Calculated properties

solid Cr(C10H9)2 (C10H9 has SMILES Cc1cc2cccc[c-]2c1) (molecular crystal, space group P21/c, 2 formula units per primitive cell) was studied in PBE0-D4//rev-vdW-DF2 (remark: the same calculation in rev-vdW-DF2 missed its lab check on differences between like compounds), where its magnitude of the static lattice energy (vibrations neglected) equals 114.5 kJ/mol, its enthalpy of sublimation at 298 K equals 109.6 kJ/mol and its ΔE_disp (D4 part of the static sublimation energy) equals 120.1 kJ/mol.
Within HSE, O-vacancy defect near the interface between SiO2 and Si(111) (site in the amorphous SiO2 film, 2.5 Å off interface 2, CN = 2 (Si)) (remark: one site in one model; a metastable level; the carrier is trapped on other atoms nearby; its rebonding leaves an atom further out short of a bond; the defect moves or rebonds away from this site; this method missed its lab check; includes rebonding) is found to have a charge transition level above the Si VBM for +1 → +2, at the fixed geometry of the initial charge state of 0.08 eV and an energy gained by relaxing the defect in charge state +2 from the geometry of charge state +1 of 0.40 eV.
chlorine-doped TiO2 in the anatase (I41/amd) structure (Cl on 0.781% of O sites, 4.6×10²⁰ Cl atoms per cm³) (neutral dopants in periodic images, cell of undoped host at r2SCAN, C_s, no SOC) was studied in r²SCAN (remark: not checked against measurements; another form is close in energy, and other methods may prefer it), where its Fermi level referenced to the CBM in the charged, jellium-compensated undoped cell with as many conduction electrons equals 0.212 eV.
An Al-vacancy complex (Al_Ge–V_Ge) in Ge-I (minimum-energy configuration at every charge state) was studied in HSE, where its relaxation volume for q = -2, E_F at the VBM equals -27.1 Å^3, its relaxation volume at charge -2, Fermi level at the bottom of the conduction band equals -43.3 Å^3, its biaxial strain coefficient of the defect formation energy ((001) plane, tensile positive), lowest value over all orientations, charge state -2, Fermi energy at the valence-band edge equals 135 meV/%, its largest (most positive) strain derivative of the formation energy among defect orientations, (001) biaxial tension, charge state -2, Fermi level at the valence band maximum equals 171 meV/%, its strain sensitivity of the defect formation energy under [110] uniaxial tensile stress, signed minimum over orientations (q = -2, Fermi level at VBM) equals -18 meV/% and its formation energy change per unit tensile strain under [110] uniaxial stress, highest value over orientations, q = -2, E_F at the valence band maximum equals 150 meV/%.
Within r²SCAN on HSE06 geometries, an Y–Y defect pair (Y_Al–Y_Al) in wurtzite AlN (#186) (charge -1, spin 1/2, about Cs symmetry, nucleus: Al with 4 N at 1.85 to 1.90 Å, 3.18 Å from the atom with the most spin, mean of 2 alike) is found to have a ²⁷Al quadrupolar coupling constant of -2.57 MHz and a spin-up minus spin-down electron count in the atom's Voronoi cell of 0.005 electrons.
Within ωB97M-V//ωB97X-D3(BJ), the gas-phase oxygen transfer Ir(Me-amd)(CO) + N2O → IrO(Me-amd)(CO) + N2 (Me-amd: N,N'-dimethylacetamidinate) (remark: this method missed its lab check on transition metals' reaction enthalpies; strong spin-orbit coupling is left out) is found to have an enthalpy change from reactants to products at 298 K of -229.8 kJ/mol, a reaction free energy ΔG at 100 °C and 1 bar of -230.7 kJ/mol, a reaction free energy ΔG at 200 °C and 1 bar of -230.9 kJ/mol, a reaction free energy ΔG at 300 °C and 1 bar of -231.2 kJ/mol and a reaction free energy ΔG at 400 °C and 1 bar of -231.6 kJ/mol.
Within HSE, an O vacancy with added H near the interface of orthorhombic HfO2(100) on amorphous SiO2 (0.3 Å into the orthorhombic HfO2 from interface 1) (remark: one site in one model; includes a wider rearrangement of the stack; not checked against measurements) is found to have a binding energy of H relative to a free H atom (positive if bound), charge state +1 before and after binding of 3.68 eV, a binding energy of H relative to a free H atom (positive if bound), charge state -1 before and after binding of 3.16 eV and a binding energy (positive if bound) relative to a free H atom (Fermi level at the CBM of orthorhombic HfO2) of 2.26 eV.
Within DD-RSH-CAM, Sn substituting for Mg in cubic Zn3MgSe4 (#215) (alloy with an ordered atomic arrangement) is found to have an E_ZPL (hole capture, initial charge +1) of 1.88 eV, a Franck–Condon shift for hole capture at charge +1 of 0.61 eV, a mean phonon energy of the q → q + 1 hole-capture transition with q = +1 of 22 meV, a lower limit of the Huang-Rhys parameter for hole capture at q = +1 of 27.2, a classical hole capture barrier from the configuration coordinate diagram (initial charge +1) of 0.66 eV and a photoluminescence peak energy for radiative recombination of a valence-band hole with the defect in charge state +1 of 1.27 eV.
Cl at a vacancy trap on the Zr sublattice of hexagonal ZrB2 (#191) was studied in PBEsol on rescaled r²SCAN geometries (remark: not checked against measurements), where its log10 of the vacancy concentration per host atom required to trap 50% of the Cl at 100 °C equals -103.8, its log10 of the vacancy concentration per host atom required to trap 50% of the Cl at 400 °C equals -58.2 and its log10 of the vacancy concentration per host atom required to trap 50% of the Cl at 800 °C equals -37.1.
An O atom (of a hydroxyl; neighbours Zn at 2.01 Å (which has 5 O), Zn at 2.01 Å (4 O), Zn at 2.02 Å (4 O); H at 0.971 Å; 0.97 Å from the defect) at interstitial H (charge +1; as a hydroxyl; nearest metals Zn at 2.2 Å, Zn at 2.4 Å, Zn at 2.4 Å, Zn at 2.5 Å and Zn at 3.2 Å) in amorphous phase of In-Ga-Zn-O with 2:1:3 cation stoichiometry was studied in r²SCAN with a full core hole (remark: such values missed their lab check; a learned potential made the glass; includes a lasting rearrangement of the glass), where its E_onset(with defect) − E_onset(without defect) for the same atom's O K-edge absorption equals 1.58 eV and its ΔE_centroid (O K-edge XAS, relative to the same atom without the defect) equals 0.81 eV.
Within r²SCAN+rVV10, the reaction In(CH3)2* → InCH3* + CH3* (decomposition of an adsorbed fragment; the group's CH3 moves to a surface Al atom that is three or more bonds from its site, and its In atom bonds to a surface As atom that is two bonds from its site) at two bonded surface atoms (Al-CH3 and As-In(CH3)2) on AlAs (110) surface, otherwise clean (1.36 nm² surface cell) (remark: not checked against measurements) is found to have an energy of the products relative to the reactants of 0.01 eV and a reaction energy for forming the product at the most favourable site found of -0.40 eV.
Within r²SCAN-D4//ωB97X-D3(BJ), the gas-phase dissociative electron attachment e⁻ + ScH(iPr)2 → ScH(iPr) + iPr⁻ (remark: not checked against measurements) is found to have a minimum energy thermochemically required for the reaction at 0 K of 2.97 eV.
Within CCSD(T)//ωB97X-D3(BJ), the gas-phase reaction Al(CH3CH(CH3)O)(CH3)2 + SiF(OSiH3)3 → Al(CH3CH(CH3)O)(CH3)F + Si(CH3)(OSiH3)3 (second reactant: a molecular model of a fluoride; surface modeled: silica) (remark: not checked against measurements) is found to have an enthalpy change from reactants to products at 298 K of -45.4 kJ/mol.
A F–vacancy defect pair (F_O–V_Mg) in cubic MgO (#225) (charge +2, spin 3/2, about C2v symmetry, nucleus: O with 5 Mg at 2.06 to 2.08 Å, 3.01 Å from the atom with the most spin, mean of 2 alike) was studied in HSE (remark: HSE06, which gave the structure, may spread the hole too far), where its isotropic hyperfine parameter a for ¹⁷O equals -6.50 MHz, its ¹⁷O anisotropic hfi parameter (A∥ − a)/2 equals -7.35 MHz, its e²qQ/h for ¹⁷O equals -1.89 MHz, its η_Q equals 0.16, its spin-up minus spin-down electron count in the atom's Voronoi cell equals 0.170 electrons and its s-projected spin magnetization within the atom's PAW sphere equals 0.004 electrons.
The ligand transfer F* + Hacac → acac* + HF, which hands acac to a top Ga atom (originally bonded to 5 F) on amorphous-state GaF3 (1.39 nm² surface cell) was studied in RPBE//r²SCAN+rVV10 (remark: not checked against measurements; one site of one small amorphous model; other bonds change too; the product has a lower form), where its net reaction energy including product desorption, relative to the separated reactants equals 0.56 eV and its desorption energy of the product molecule equals 0.65 eV.
A S–Zr defect pair (S_O–Zr_Si) in alpha-quartz SiO2 (#154) (spin magnetic moments of 0 and 1 μB in charge states 0 and -1, respectively) was studied in r²SCAN (remark: from an extrapolated curve; such values missed their lab check), where its reorganisation energy λ for q = -1, starting at the q = 0 equilibrium geometry equals 1.11 eV and its S_HR in charge state -1, from the geometry of charge state 0 equals 42.
Within ωB97M-V//r²SCAN+rVV10, EtSH adsorbed on hydroxylated monoclinic ZrO2(-111), with 2.3 terminal OH, 2.3 bridging OH and 2.3 H2O per nm² (coverage 0.75 × 10¹⁴ cm⁻², molecular state) (remark: not checked against measurements) is found to have an adsorbate binding energy E_b (more negative = stronger binding) of -0.97 eV.
A Ga atom (bonded to 4 O; 2.46 Å from the defect) at interstitial H (charge -1; as a hydroxyl; nearest metals Ga at 2.5 Å, Ga at 2.5 Å, Ga at 2.6 Å, Ga at 2.6 Å and Ga at 2.9 Å) in a-InGaO (In:Ga = 1:5) was studied in r²SCAN (remark: not checked against measurements; a learned potential made the glass; metals trap two of the electrons, and in HSE06 such forms are almost never as stable as charge +1; includes a lasting rearrangement of the glass; without the cell's charged background, about 0.2 eV higher per unit of positive charge; with the core hole its sign may differ), where its initial-state Ga 1s core-level binding energy shift relative to the Ga average in the defect-free film equals 0.33 eV and its initial-state Ga 1s core-level shift (CLS) from the same atom's binding energy in the pristine structure equals 0.08 eV.
SiH(NMe2)3 adsorbed on bare In0.5Ga0.5As(110) (coverage 0.69 × 10¹⁴ cm⁻², molecular state) was studied in rev-vdW-DF2//r²SCAN+rVV10 (remark: the same calculation in r2SCAN+rVV10 missed its lab check; the alloy is an ordered stand-in), where its adsorbate binding energy E_b (more negative = stronger binding) equals -0.83 eV.
Within r²SCAN molecular dynamics, the recoil ejection of W from the surface of tungsten (110) with 0.5 monolayer of adsorbed oxygen in threefold hollow sites, forming a (2×1) superstructure (outward kick perpendicular to the surface on the W atom (10 W-W plus 2 W-O surface bonds, 1.14 Å below the top atom), 1.13 nm² supercell at 0 K, one trajectory after 14.23 eV recoil) is found to have a ΔE_pot at 139.83 fs of 11.27 eV, a ΔE_pot at 184.65 fs of 11.87 eV, a ΔE_pot at 244.14 fs of 11.56 eV and a ΔE_pot at 313.14 fs of 11.86 eV.
Within HISS, a Si vacancy near the Si2N2O/Si(001) interface (5.2 Å inside the Si as measured from interface 1, site with 4 bonds to Si, E_F = 0 (VBM of Si), relative to elemental Si) (remark: one site in one model; a nearby site is lower; a lower state of another sort isn't counted; not checked against measurements) is found to have an E^f (q = +1) of 3.74 eV, an E^f (q = -1) of 4.97 eV and an E^f (q = -2) of 6.43 eV.
oxygen-vacancy–fluorine complex near the interface of an amorphous Al2O3 film on amorphous SiO2 (a-Al2O3 side of interface 1, d = 5.2 Å) was studied in HSE (remark: one site in one model; a nearby site is lower; a lower state of another sort isn't counted; includes a wider rearrangement of the stack; a lower structure may be missing; not checked against measurements), where its energy gain on capture of a free F atom (positive if bound), Fermi level at the a-Al2O3 valence band maximum equals 2.91 eV and its energy released on binding a free F atom, with the Fermi level at mid-gap of amorphous Al2O3 equals 5.63 eV.
Within RPBE//rev-vdW-DF2, I loss from adsorbed CH3CH2I to give C2H5* and I* on Rh(111) after preadsorption of 1.9 C5H5 per nm² (surface cell area 1.57 nm²) (remark: any barrier to entering the layer is left out) is found to have an energy of the activated complex relative to the reactant in the gas phase of 0.66 eV.
An O atom (bonded to 1 In and 2 Ga; 3.24 Å from the defect) at an O vacancy (charge 0; the missing O was bonded to 2 Ga and 1 Zn; nearest metals Ga at 1.5 Å, Ga at 1.6 Å, Zn at 2.2 Å, Zn at 3.6 Å and Zn at 3.6 Å) in amorphous phase of In-Ga-Zn-O with 1:4:1 cation stoichiometry was studied in HSE06 on r²SCAN geometries (remark: such values missed their lab check; a learned potential made the glass), where its electric quadrupole coupling constant C_Q of the O-17 nucleus equals 5.93 MHz.